MnO5PbZr in R32 was studied in r2SCAN+U+rVV10 (remark: the magnetic order is undecided), where its largest local moment equals 2.64 μB, its saturation magnetic polarisation Js equals 0.00 T and its energy gain of the FM state over the most stable alternative spin configuration equals -1 meV per magnetic atom.
Within r2SCAN+rVV10, PSbV in P1 is found to have a largest local moment of 1.06 μB, a saturation magnetic polarisation Js of 0.02 T, a magnitude of the spin polarisation of the Fermi-level density of states of 7 % and an energy gain of the FM state over the most stable alternative spin configuration of 44 meV per magnetic atom.
Within DFT-r2SCAN, N5U3 in Fdd2 is found to have a largest local moment of 0.94 μB, a saturation magnetic polarisation Js of 0.31 T and an energy gain of the FM state over the most stable alternative spin configuration of 5 meV per magnetic atom.
ReB2-type B2Mn was studied in DFT-r2SCAN, where its largest local moment equals 0.60 μB, its saturation magnetic polarisation Js equals 0.00 T, its magnitude of the spin polarisation of the Fermi-level density of states equals 0.00 % and its energy gain of the FM state over the most stable alternative spin configuration equals -11 meV per magnetic atom. When B2Mn (AlB2 type, P6/mmm) is measured, the saturation moment per atom is 0.0833 μB (bulk magnetic measurements). When B2Mn (P6/mmm) is measured, the ordered moment is 2.6 μB (for Mn, 77 K).